When Ba₂Te₃(110) surface in I4₁md (7.0 Å thick layer) is calculated with rSCAN, the ionization energy is 4.36 eV.